Simulation summary

Task: estimate the r²SCAN+SOC result for AgAl6 [R-3m, No. 166].
Answer: density of states within about 0.4 eV of the Fermi level 0.311 states/eV per atom

Task: estimate the DFT-LDA result for a neutral hydrogen interstitial in Cd5HgSSe5 [R3, No. 146] (24-atom cell, chemical potentials of the pure elements) (remark: doubtful: it includes the strain energy of another functional's geometry).
Answer: formation energy 1.15 eV

Q: What does r²SCAN+SOC give for Hf substituting for Ti (next to 3 Al, 12 Mn and 1 Ti) in Ti3Mn8Al [P3m1] (1 in 9)?
A: The density of states within about 0.4 eV of the Fermi level is 1.054 states/eV per atom.

Q: What does DFT (r2SCAN) give for a (001) film of Rh3Ni4 (about 12 Å thick ({100} on the underlying cubic axes), with Co for the outermost Rh)?
A: The density of states within about 0.2 eV of the Fermi level is 1.214 states/eV per atom, the spin polarisation near the Fermi level is -71.73 % and the largest spin moment on one atom is 2.092 μB.

Task: estimate the WC result for a tin-for-aluminum substitution (site 1 of 3) in MgLa2Zn3Al4 [C222, No. 21] (1 of 12 replaced) (remark: doubtful: it includes the strain energy of another functional's geometry).
Answer: substitution energy 0.06 eV

Q: What does DFT-LDA give for a sheet of La2SeSTe4 [Amm2] (1 layer)?
A: The density of states within about 0.2 eV of the Fermi level is 0.181 states/eV per atom.

Task: estimate the DFT (r2SCAN) result for a neutral nitrogen vacancy defect (site 1 of 2) in Nb2CN [P-6m2, No. 187] (48-atom cell, chemical potentials of the pure elements).
Answer: formation energy 3.94 eV

Q: What does PET-MAD-S 1.6 (machine-learned potential) give for NbS2H [R3m] (remark: doubtful: it includes the strain energy of another functional's geometry)?
A: The formation energy is -0.92 eV/atom.

Task: estimate the r²SCAN+rVV10 result for the (100) face of Ti3In [I4/mmm, No. 139] (8.0 Å thick layer).
Answer: density of states within about 0.2 eV of the Fermi level 1.086 states/eV per atom

Task: estimate the hybrid DFT (HSE06) result for a tantalum-for-silver substitution in beta-silver aluminum oxide (1 of 8 replaced) (remark: doubtful: it includes the strain energy of another functional's geometry).
Answer: substitution energy 1.29 eV

Q: What does DFT (PBEsol) give for La2NiGa6 [Fm-3m, No. 225]?
A: The bulk modulus is 86 GPa.

Q: What does PBEsol+DMFT give for CsRbNbCl4Br2 [I-4m2, No. 119]?
A: The largest lasting moment of a d shell in the paramagnet is 0.930 μB and the largest instantaneous moment of a d shell is 1.616 μB.

Q: What does hybrid DFT (HSE06) give for NaAgBaFeV2O8 [P3m1]?
A: The computed band gap is 2.77 eV.

Q: What does DFT (r2SCAN) give for SbAs2Se6 [C2/c, No. 15]?
A: The density of states within about 0.4 eV of the Fermi level is 0.307 states/eV per atom.

Task: estimate the DFT (PBEsol) result for SrCa2In4O9 [R32].
Answer: volume 14.0 Å³/atom

Q: What does DFT (r2SCAN) give for Y8FeGa2 [C2/m, No. 12]?
A: The density of states within about 0.4 eV of the Fermi level is 0.851 states/eV per atom.

Q: What does hybrid DFT (HSE06) give for a neutral potassium vacancy defect in RbKSe5 [Cm, No. 8] (28-atom cell, chemical potentials of the pure elements) (remark: doubtful: it includes the strain energy of another functional's geometry)?
A: The formation energy is 2.97 eV.

Q: What does SCAN+rVV10 give for the (110) surface of RuPtNi2Al4 [P4mm] (10.6 Å film)?
A: The work function is 4.97 eV.

Task: estimate the DFT (PBEsol) result for S substituting for O (site 1 of 3) in Sr2ZnO3 [Pnma] (1 in 24).
Answer: substitution energy 1.82 eV

Q: What does DFT (r2SCAN) give for a cadmium-for-gallium substitution in ScGaAl [P-6m2, No. 187] (1 of 12 replaced)?
A: The lattice constant a is 4.372 Å, the lattice constant c is 3.244 Å, the mean distance from the doped site to its 3 nearest neighbours is 2.565 Å and the change in volume per atom is 1.034 %.

Q: What does DFT-LDA give for an iodine-for-tellurium substitution (site 3 of 7) in Bi3Sb3Se2Te7 [P3m1, No. 156] (1 of 21 replaced)?
A: The computed gap between filled and empty levels is 0.000 eV.

Q: What does SCAN give for the (001) face of beta-lead(IV) oxide [P4_2/mnm, No. 136] (5.1 Å thick layer)?
A: The ionization potential is 6.65 eV.

Task: estimate the DFT-LDA result for Ba4PtPdBr2 [P2/m, No. 10].
Answer: density of states within about 0.4 eV of the Fermi level 0.515 states/eV per atom

Q: What does hybrid DFT (HSE06) give for a neutral gallium-on-germanium antisite in CaRh3GaGe [P-6m2, No. 187] (36-atom cell, chemical potentials of the pure elements) (remark: doubtful: it includes the strain energy of another functional's geometry)?
A: The formation energy is 0.27 eV.